First-principles data

| Crystal | Case | Method | Remark | Result |
|---|---|---|---|---|
| amorphous SiO2 surface with an OH density of 4.1 nm⁻² | reaction O-H* + Ru(EtCp)2 → O-Ru(EtCp)* + EtCpH (Ru(EtCp)2 = bis(ethylcyclopentadienyl)ruthenium) at a full inhibitor layer of tris(dimethylamino)(methyl)silane (bound by SiMe(NMe2)3 + H* → SiC5H15N2* + C2H7N; 1.4 per nm²), surface cell area 1.45 nm², p = 10 Pa | transition-state theory on r2SCAN+rVV10 | not checked against measurements; one patch of a glass that a learned potential made; the slab has a lower form; with estimated vibrations | log10 of the rate constant of desorption of the gaseous product in s⁻¹ (250 °C) 5.4; log10 of the reaction probability per collision (250 °C) -23.2 |
| clean Cu(111) | reaction C4H9S* → C4H8S + H* at a full inhibitor layer of diethyl sulfide (bound by Et2S → C4H9S* + ½ H2; 2.7 per nm²), 1.48 nm² supercell | transition-state theory on r2SCAN+rVV10 | this method missed its lab check on layers' densities and losses | log10 of the rate constant of desorption of the gaseous product in s⁻¹ (250 °C) 9.1 |
| clean W(110) | reaction CHO2* + H2O → HCOOH + OH* at a full inhibitor layer of HCOOH (bound by HCOOH → CHO2* + ½ H2; 7.4 per nm²), surface cell area 1.48 nm², p = 10 Pa | transition-state theory on r2SCAN+rVV10 | this method missed its lab check on layers' densities and losses | log10 of the rate constant of desorption of the gaseous product in s⁻¹ (250 °C) 5.8; log10 of the reaction probability per collision (250 °C) -10.8 |
| bare TiN(100) | reaction [C6H6N]* + GaMe3 → Me* + [C6H6N]GaMe2 (GaMe3 = trimethylgallium) at a full inhibitor layer of aniline (bound by aniline → C6H6N* + ½ H2; 4.5 per nm²), less one molecule per cell,, 1.78 nm² cell, gas at 10 Pa | transition-state theory on r2SCAN+rVV10 | not checked against measurements; with estimated vibrations | log10 of the rate constant of desorption of the gaseous product in s⁻¹ (250 °C) 7.2; log10 of the reaction probability per collision (250 °C) -12.5 |
| amorphous HfO2 with 6.7 OH per nm² | reaction [C4H9S]* + ZrCp(NMe2)3 → NMe2* + [C4H9S]Zr(C5H5)(NMe2)2 (ZrCp(NMe2)3 = (cyclopentadienyl)tris(dimethylamido)zirconium) at a full inhibitor layer of butanethiol (bound by BuSH + OH* → C4H9S* + H2O; 3.3 per nm²), 1.19 nm² cell, gas at 10 Pa | transition-state theory on optB88-vdW//r2SCAN+rVV10 | not checked against measurements; one patch of a glass that a learned potential made; with estimated vibrations | log10 of the rate constant of desorption of the gaseous product in s⁻¹ (250 °C) 12.3 |
| amorphous TiO2 surface with an OH density of 4.1 nm⁻² | reaction O-H* + Ru(EtCp)(NC4H4) → O-Ru(EtCp)* + pyrrole (Ru(EtCp)(NC4H4) = (ethylcyclopentadienyl)(pyrrolyl)ruthenium), surface cell area 1.46 nm², p = 10 Pa | transition-state theory on optB88-vdW//r2SCAN+rVV10 | not checked against measurements; one patch of a glass that a learned potential made | log10 of the rate constant of desorption of the gaseous product in s⁻¹ (250 °C) 8.5 |
| clean Ru(0001) | reaction C11H19O2* + H2O → Hthd + OH* at a full inhibitor layer of 2,2,6,6-tetramethyl-3,5-heptanedione (enol) (bound by Hthd → C11H19O2* + ½ H2; 1.9 per nm²), surface cell area 1.57 nm², p = 10 Pa | transition-state theory on r2SCAN+rVV10 | this method missed its lab check on layers' densities and losses; the reference surface relaxed to a lower form | log10 of the rate constant of desorption of the gaseous product in s⁻¹ (250 °C) 5.2; log10 of the reaction probability per collision (250 °C) -3.4 |
| amorphous Al2O3 surface with an OH density of 7.2 nm⁻² | reaction C6H12BO3* + H* → C6H13BO3 at a full inhibitor layer of pinacolborane (bound by HBpin + H* → BC6H12O2* + H2; 2.7 per nm²), 1.11 nm² supercell | transition-state theory on r2SCAN+rVV10 | this method missed its lab check on layers' densities and losses; one patch of a glass that a learned potential made; the slab has a lower form | log10 of the rate constant of desorption of the gaseous product in s⁻¹ (250 °C) 10.3 |